the gas-phase dissociative electron attachment e⁻ + SbH(tBu)2 → SbH(tBu)⁻ + tBu was studied in ωB97M-V//ωB97X-D3(BJ) (remark: not checked against measurements), where its thermochemical threshold energy at 0 K equals 0.80 eV.

Within PBEsol, Mn on the Si site at the coincidence interface between tetragonal MoSi$_{2}$(110) and Ta-terminated TaN(0001) in the WC structure (one solute atom per 0.71 nm², matched at 4:9 surface cells, rotated by 0.1°, TaN strained by 2.8% and 2.5%) (remark: the same calculation in r2SCAN missed its lab check; an idealized interface, with no sites tried inside the TaN; the conductor would break within itself first) is found to have a Rice-Wang change in the work of separation per solute atom (negative if embrittling) (solute on the TaN fracture surface) of 1.52 eV.

the dissociation of adsorbed HCHO to adsorbed CH$_{2}$ and O on Mo(110) with 2.3 preadsorbed acetylacetonate ligands per nm² (1.75 nm² cell, acac: acetylacetonate) was studied in harmonic transition-state theory on optB88-vdW//rev-vdW-DF2 (remark: the same calculation in rev-vdW-DF2 missed its lab check on clean surfaces' barriers; the layer has a lower arrangement that the search missed), where its log10 of the forward rate constant in s⁻¹ (200 °C) equals 8.2, its log10 of the forward rate constant in s⁻¹ (300 °C) equals 9.1 and its log10 of the forward rate constant in s⁻¹ (400 °C) equals 9.7.

the gas-phase oxidative addition Ir(acac)(CO) + H2S → IrH(acac)(SH)(CO) (acac: acetylacetonate) was studied in PBE0-D3(BJ)//ωB97X-D3(BJ) (remark: the same calculation in ωB97M-V missed its lab check on transition metals' reaction enthalpies), where its reaction enthalpy at 298 K equals -207.0 kJ/mol.

Within HSE06, Si-site Pd in beta-trisilicon tetranitride (space group P6$_{3}$/m, #176) (charge -2, spin 1, about Cs symmetry, nucleus: N with 2 Si at 1.62 to 1.64 Å and 1 Pd at 2.03 Å, 2.03 Å from the atom with the most spin, mean of 2 alike) is found to have an isotropic ¹⁴N hyperfine coupling a of 4.47 MHz, an axial ¹⁴N hyperfine coupling b (A∥ = a + 2b) of 1.60 MHz, a quadrupole coupling eQVzz/h of ¹⁴N of -1.34 MHz, a field-gradient asymmetry η of 0.40, a net spin on the atom (in its Voronoi cell) of 0.099 electrons and a net s spin on the atom (in its PAW sphere) of 0.004 electrons.

Within HSE06-D3(BJ)//r²SCAN+rVV10, a neutral N atom on Ge's site in Cl-covered Ge(001)-2×1 (1.28 nm² cell) (remark: r2SCAN+rVV10 missed its lab check; includes a rearrangement of the surface) is found to have a segregation energy from the ninth atomic layer to the second atomic layer (negative if favourable) of -0.93 eV, a segregation energy from the ninth atomic layer to the third atomic layer (between the dimer rows) (negative if favourable) of 0.14 eV and a segregation energy from the ninth atomic layer to the fourth atomic layer (between the dimer rows) (negative if favourable) of 0.08 eV.

N-site S next to Al-site Hf in aluminium nitride (charge +1, spin 1/2, about Cs symmetry, nucleus: Al with 4 N at 1.86 to 1.96 Å, 2.83 Å from the atom with the most spin) was studied in HSE06 (remark: the isotropic part lacks core polarization), where its principal ²⁷Al hyperfine value (smallest in size) equals 20.6 MHz, its principal ²⁷Al hyperfine value (middle in size) equals 21.2 MHz and its principal ²⁷Al hyperfine value (largest in size) equals 22.2 MHz.

Within LC-ωPBE-D3(BJ)/SMD//B3LYP-D4, aqueous-phase W–N bond scission by F⁻ in the model cluster WO$_{2}$(OH)-NHWO$_{2}$OH for the oxidised surface of tungsten nitride (3 further explicit waters, etchant at 1 mol/L, a path on which the metal first binds the new group) (remark: this method missed its lab check; the change with temperature is unreliable; the metal has fewer neighbors than in many solids, so may react far more easily than its film; the metal may hold too few waters; ωB97M-V's barriers on metals are below measured ones; forms with a further bridge, which can be much lower, were left out) is found to have a log10 of the Eyring rate per bond in s⁻¹ (80 °C, 1 mol/L of etchant) of 7.9.

Si-site Zr next to O-site S in low quartz (silicon(IV) oxide) (charge +1, spin 1/2, about C1 symmetry, nucleus: S with 1 Si at 2.13 Å and 1 Zr at 2.75 Å, part of the defect and with the most spin) was studied in r²SCAN on HSE06 geometries (remark: the isotropic part lacks core polarization), where its isotropic ³³S hyperfine coupling a equals 49.9 MHz and its axial ³³S hyperfine coupling b (A∥ = a + 2b) equals 81.4 MHz.

rock-salt MgO with 2 Sc for Mg and 1 Mg vacancy in 16 formula units (lowest arrangement found, stress-free, space group Fmm2, pseudocubic axes a ≤ b ≤ c) was studied in PBEsol on r²SCAN+rVV10 geometries (remark: this method missed its lab check), where its optical permittivity along a equals 3.43, its optical permittivity along b equals 3.43 and its optical permittivity along c equals 3.43.

Within rev-vdW-DF2, the H adatom on C-precovered, Al-terminated Al$_{3}$Ti(110) (10.7 C/nm²) (1.4 nm² cell) (remark: this method missed its lab check on clean surfaces; the surface itself rearranges; the layer rearranges into a lower form than its reference; the layer has a lower arrangement that the search missed; may include a further rebuilding of the surface) is found to have a formation energy (against H2(g)) of -0.66 eV and a change in adsorption energy from the clean surface (positive if weaker) of -0.51 eV.

Al(CH3)3 adsorbed on Al-terminated RuAl(100) precovered with 13.0 F per nm² (1.07 nm² cell) was studied in r²SCAN+rVV10//rev-vdW-DF2 (remark: the same calculation in rev-vdW-DF2 missed its lab check on clean surfaces; the surface itself rearranges; the layer rearranges into a higher form than its reference, and a lower one may exist), where its adsorption energy (negative if bound) equals -1.34 eV.

Within ωB97X-D3(BJ), the gas-phase conversion of CrO$_{2}$Cl$_{2}$ to CrO$_{2}$(CH$_{3}$O)Cl via protonolysis by CH$_{3}$OH with release of HCl is found to have a reaction entropy at 298 K and 1 bar of -9.0 J/(mol K) and a zero-point contribution to the reaction enthalpy of -9.9 kJ/mol.

Within r²SCAN on HSE06 geometries, C on Al's site next to Mg on Al's site in α-Al2O3 (space group R-3c) (charge +3, spin 3/2, about C1 symmetry, nucleus: O with 3 Al at 1.86 to 2.00 Å, 2.77 Å from the atom with the most spin) (remark: the ground state is unsure; in a test radical the isotropic part was over 25% off the all-electron value) is found to have an isotropic ¹⁷O hyperfine coupling a of -29.2 MHz and an axial ¹⁷O hyperfine coupling b (A∥ = a + 2b) of -33.2 MHz.

The reaction Si-CH3 + H2S → Si-SH + CH4 of one molecule with one Si-CH3 bond in organosilica glass (SiCOH) with Si:CH3 = 3:1 (model composition Si$_{30}$C$_{10}$O$_{55}$H$_{30}$) (lowest found in a search over such bonds) was studied in r²SCAN+rVV10 (remark: barely checked against measurements; the glass is a bond-switching model; probably about 0.2 eV too low, to judge by coupled cluster on molecules), where its transition-state energy (relative to the free gas and the empty glass) equals 1.98 eV.

Within HSE06 ΔSCF on r²SCAN+rVV10 geometries, a Si atom (bonded to N and 3 C) of intact adsorbed SiMe3(NMe2) on clean (001)-oriented monoclinic HfO$_{2}$ surface (coverage 0.95 per nm²) (remark: not checked against measurements; the surface is metastable, as it has a lower form; a bond of the surface opens) is found to have a core-level Si 2p3/2 binding-energy shift (relative to Si bonded to N and 3 C in gaseous SiMe3(NMe2)) of 0.71 eV.

An O atom (bonded to 3 In and 1 Zn; 3.82 Å from the defect) at an O vacancy (charge 0; the missing O was bonded to 1 In and 2 Ga; nearest metals Ga at 1.1 Å, Ga at 1.7 Å, In at 2.6 Å, In at 3.0 Å and Zn at 3.3 Å) in amorphous phase of In-Ga-Zn-O with 2:1:1 cation stoichiometry was studied in r2SCAN (remark: such values missed their lab check; a learned potential made the glass; the sign means little, as η is near 1), where its quadrupole coupling C_Q of ¹⁷O equals -2.32 MHz and its field-gradient asymmetry η equals 0.99.

the reaction SiH4* → SiH3* + H* on Ni-terminated δ-Ni2Si(100) (axes b < a < c) precovered with 5.7 Cl per nm² (1.05 nm² cell) was studied in harmonic transition-state theory on RPBE//rev-vdW-DF2, where its log10 of the forward rate constant in s⁻¹ (200 °C) equals 8.4, its log10 of the forward rate constant in s⁻¹ (300 °C) equals 9.2, its log10 of the forward rate constant in s⁻¹ (400 °C) equals 9.8, its log10 of the backward rate constant in s⁻¹ (300 °C, per site at unit coverages) equals 8.2 and its log10 of the reaction probability per collision from the gas (300 °C, if the layer doesn't block it) equals -1.6.

An F atom (bonded to 3 Ta of the surface; one of 3 alike) of reacted ClF3 (split into Cl (on Ta) and 3 × F (on Ta)) on clean Ta(110) surface (coverage 0.81 per nm²) was studied in r²SCAN ΔSCF on r²SCAN+rVV10 geometries (remark: its lab check passed, but had no case like this; other products may be lower), where its core-level F 1s binding energy (from the Fermi level, calibrated to one measured line) equals 685.46 eV.

Within LDA, Ce-alloyed polar Pca2₁ HfO$_{2}$ with Ce on 6.25% of cation sites ((001) film at +1% biaxial strain, one quasi-random Hf30Ce2O64 cell, uniform polarization reversal with the polar and spacer layers swapping roles) (remark: not checked against measurements) is found to have an energy of the reversed state relative to the start, with the dopants left in place of 0.0 meV per formula unit and a spontaneous polarization (half the charge switched along c) of 51.2 μC/cm².

Within rev-vdW-DF2, CoH(PF$_{3}$)$_{4}$* → CoH(PF$_{3}$)$_{3}$* + PF$_{3}$* on the (100) face of CoSi, Co/Si-terminated, with 3.8 I nm⁻² preadsorbed (1.56 nm² cell) (remark: this method missed its lab check on clean surfaces' barriers; the search may have missed a lower arrangement of the layer; the clean surface's value is doubtful) is found to have an energy of the transition state less that on the clean surface, both relative to the gas of 0.88 eV.

Within r2SCAN, H interstitial at an a-type TED in gallium mononitride (space group P6$_{3}$mc, #186) (Burgers vector 1/3⟨11-20⟩, line along [0001], glide plane (1-100), core structure: 8 ring, one defect per 10.4 Å of line) (remark: not checked against measurements) is found to have a transition level above the bulk valence band (+1/0, at the core) of 1.43 eV, a transition level above the bulk valence band (0/-1, at the core) of 1.63 eV and a transition level above the bulk valence band (+1/-1, in the bulk) of 2.22 eV.

Within ωB97M-V//r²SCAN+rVV10, the reaction Zr(OH)3* + F* + H2O(g) → Zr(OH)4* + HF(g) at the added Zr atom (originally bonded to 6 F) on β-ZrF$_{4}$(100) with one added ZrF$_{4}$ unit (1.54 nm² cell) (remark: not checked against measurements) is found to have a reaction energy of the ligand's uptake of 0.31 eV.

A Ga atom (bonded to 4 O; 3.36 Å from the defect) at an O vacancy (charge 0; the missing O was bonded to 3 Ga; nearest metals Ga at 1.4 Å, Ga at 1.6 Å, Ga at 2.8 Å, Ga at 3.2 Å and Ga at 3.4 Å) in amorphous In-Ga oxide (In:Ga = 1:5) was studied in r2SCAN (remark: such values missed their lab check; a learned potential made the glass), where its quadrupole coupling C_Q of ⁷¹Ga equals -14.2 MHz and its field-gradient asymmetry η equals 0.79.

Within r2SCAN, a Zn atom (bonded to 4 O; 2.89 Å from the defect) at interstitial H (charge -1; as H on metal; nearest metals Zn at 1.8 Å, Zn at 1.8 Å, Zn at 2.6 Å, Zn at 2.8 Å and Zn at 2.8 Å) in a-GaZnO (Ga:Zn = 1:5) (remark: not checked against measurements; a learned potential made the glass; usually not the lowest form at this charge; without the cell's charged background, about 0.2 eV higher per unit of positive charge; with the core hole its sign may differ) is found to have an initial-state Zn 1s binding-energy shift (relative to its element's mean in the defect-free film) of -0.05 eV and an initial-state Zn 1s binding-energy shift (relative to the same atom without the defect) of -0.09 eV.

Within r²SCAN on HSE06 geometries, Sn-site Sc in rutile tin(IV) oxide (charge +1, spin 1, about C2v symmetry, nucleus: Sn with 6 O at 2.01 to 2.18 Å, 2.18 Å from the atom with the most spin, mean of 2 alike) (remark: the isotropic part lacks core polarization) is found to have an isotropic ¹¹⁹Sn hyperfine coupling a of 62.0 MHz and an axial ¹¹⁹Sn hyperfine coupling b (A∥ = a + 2b) of 2.73 MHz.

Within harmonic transition-state theory on RPBE//rev-vdW-DF2, the reaction Si3H8* → SiH3SiH2* + SiH3* on Ru/Si-terminated CsCl-type RuSi(110) precovered with 3.1 PF3 per nm² (0.97 nm² cell) (remark: an adsorbate has partly split; it may split as it lands; the saddle has no imaginary mode on a rigid slab; the barrier may be too low, as DFT didn't follow the whole path) is found to have a log10 of the forward rate constant in s⁻¹ (200 °C) of 1.5, a log10 of the forward rate constant in s⁻¹ (300 °C) of 3.4 and a log10 of the forward rate constant in s⁻¹ (400 °C) of 4.7.

Si-site Co in 3C-carborundum (net spin 1 μB at charge 0 and 2 μB at charge -1, in a metastable form at charge -1) was studied in HSE06 + one-dimensional multiphonon theory (remark: from an extrapolated curve; other routes probably dominate; such values missed their lab check badly, and real capture can be far faster), where its direct multiphonon capture cross-section at 300 K (hole capture at charge -1) equals 3.6e-19 cm², its direct multiphonon capture cross-section at 150 K (hole capture at charge -1) equals 4.4e-19 cm², its direct multiphonon capture cross-section at 450 K (hole capture at charge -1) equals 5.5e-19 cm², its direct multiphonon capture coefficient at 300 K (hole capture at charge -1) equals 3.2e-12 cm³/s and its activation energy of the capture cross-section near 300 K (hole capture at charge -1) equals 0.01 eV.

the reaction HCOOH* → COOH* + H* on Ir(211) precovered with 1.6 (MeCp) per nm² (1.82 nm² cell) was studied in RPBE//rev-vdW-DF2 (remark: not checked against measurements), where its reaction energy (each species adsorbed separately) equals -1.04 eV.

Within HSE06 on r²SCAN+rVV10 geometries, wurtzite ZnO with Li on 8.33% of the cation sites and Al on 8.33% of the cation sites (stress-free, one quasi-random Zn40Li4Al4O48 cell, uniform polarization reversal through the layered hexagonal structure) is found to have a calculated band gap (at the transition state) of 2.75 eV.

Within B3LYP-D4/C-PCM, the first intermediate in the aqueous cleavage of the Si-N bond of Si(NH2)(OH)2-NH2 (a cluster model of silicon nitride) by H2F3⁻ (3 further explicit waters, etchant at 1 mol/L, associative path; at this point: adduct) is found to have a Si-N distance (bond to the leaving group) of 1.712 Å, a Si-F distance (new bond) of 1.742 Å and an angle between the new bond and the bond to the leaving group of 91 degrees.

Within PBEsol on HSE06 geometries, N-site S next to N-site C in c-boron nitride (charge +1, spin 1/2, about Cs symmetry, nucleus: B with 3 N at 1.54 to 1.55 Å and 1 C at 1.70 Å, 1.7 Å from the atom with the most spin) is found to have an isotropic ¹¹B hyperfine coupling a of 17.7 MHz, an axial ¹¹B hyperfine coupling b (A∥ = a + 2b) of 10.4 MHz, a quadrupole coupling eQVzz/h of ¹¹B of 0.56 MHz and a net spin on the atom (in its Voronoi cell) of 0.092 electrons.